DFT results

When rhombohedral Ba4SSe3 (space group R-3m, No. 166) is calculated with HSE06, the calculated max. energy gap near E_F is 2.865 eV and the calculated energy gap between occupied and unoccupied states is 2.865 eV.
We ran r2SCAN+rVV10 on rhombohedral CrTi3Te8 (space group R-3m, No. 166) and found that its near-Fermi-level density of states (DOS, window half-width ≈ 0.4 eV) is 0.341 states/eV per atom, its spin polarization near E_F is 13.23 % and its maximum local spin moment is 3.066 μ_B.
When monoclinic Ti2GeO6 (001) (space group C2/c, No. 15) (slab thickness = 10.1 Å) is calculated with PBEsol, the conduction band minimum below the vacuum level is 4.56 eV.
We ran PBEsol on monoclinic VZr4CN4 (space group Cm, No. 8) and found that its near-Fermi-level density of states (DOS, window half-width ≈ 0.4 eV) is 0.389 states/eV per atom.
We ran SOGGA11 on a Ni atom occupying a Mn lattice site (Ni(Mn)) in tetragonal Rh2MnS4 (space group I41/amd, No. 141) (on 1 of 4 sublattice sites) and found that its total spin magnetic moment of the cell is 3.001 μ_B and its maximum local spin moment is 3.876 μ_B.
We ran PET-OMat-S (machine-learned potential) on trigonal TiBaSe3 (space group P3m1, No. 156) and found that its enthalpy of formation is -1.19 eV per atom.
When rhombohedral HgMnSe2 (11-20) (space group R-3m, No. 166) (slab thickness = 5.0 Å) is calculated with HSE06, the work function is 5.38 eV.
When a Se atom occupying a S lattice site (Se(S)) (next to 2 Nb and 1 W) in a sheet of SnWNbS6 (on 1 of 30 sublattice sites) is calculated with r2SCAN, the cell length a is 3.371 Å, the b is 17.77 Å, the thickness d from the bottommost to the topmost atom is 3.376 Å, the average distance from the impurity site to the 3 nearest atoms is 2.573 Å and the areal strain based on area per atom is 0.214 %.
When a neutral missing Hf atom (V(Hf)) (next to 3 Se and 3 Te) in a sheet of TiHf2Se4Te2 (27 atoms per supercell) is calculated with MS-PBEl (remark: doubtful), the work function is 5.35 eV.
When a Sn atom occupying an In lattice site (Sn(In)) in hexagonal In3Rh2Sc3 (space group P-62m, No. 189) (on 1 of 9 sublattice sites) is calculated with HSE06 (remark: doubtful: it includes the strain energy of another functional's geometry), the substitution energy is -0.26 eV.
As measured, BiSI (Pnma) has an optical gap of 1.56 eV (light polarised E parallel to c). We ran LAK on demicheleite-(I) (BiSI) (space group Pnma, No. 62) and found that its calculated max. energy gap near E_F is 2.333 eV and its calculated energy gap between occupied and unoccupied states is 2.333 eV.
We ran PBEsol on tetragonal Pt8V (space group I4/mmm, No. 139) and found that its lowest optical phonon frequency at Γ (imaginary shown as negative) is 92.75 cm⁻¹.
We ran mBEEF on a S atom occupying a Se lattice site (S(Se)) in monoclinic Li4SeO5 (space group C2/c, No. 15) (on 1 of 4 sublattice sites) (remark: doubtful: it includes the strain energy of another functional's geometry) and found that its substitution energy is -1.52 eV.
We ran r2SCAN+rVV10 on orthorhombic CoZrSi (space group Pnma, No. 62) and found that its enthalpy of formation is -0.84 eV per atom.
When tetragonal MoV2 (space group I4/mmm, No. 139) is calculated with mBEEF (remark: doubtful: it includes the strain energy of another functional's geometry), the enthalpy of formation is -0.11 eV per atom.
We ran r2SCAN+rVV10 on tetragonal Cr8V (100) (space group I4/mmm, No. 139) (slab thickness = 17.0 Å) and found that its calculated band gap E_g is 0.00 eV.